Simulation summary

Crystal & Symmetry & Method & Result \\
\hline
Be$_{2}$Si$_{9}$S$_{20}$ & P-42m, tetragonal & hybrid DFT (HSE06) & magnetic moment 0.00 μB/atom \\
germanium dibromide (GeBr$_{2}$) & P4$_{2}$/mnm, tetragonal & hybrid DFT (HSE06) & computed energy band gap 2.08 eV \\
Zn$_{2}$GeS$_{4}$ & I-42m, tetragonal & G0W0 from r2SCAN (with r2SCAN's spin-orbit coupling added) & computed direct bandgap E$_{g}$,dir (G0W0 with SOC) 4.01 eV; computed ΔE$_{g}$ (direct minus fundamental, SOC-corrected G0W0) 0.00 eV \\
Cs5Ta2Nb3O10F10 & I4/m & DFT (r2SCAN) & calculated density 5.19 g/cm^3; energy relative to competing phases 10 meV per atom; atomization energy per atom 5.70 eV/atom \\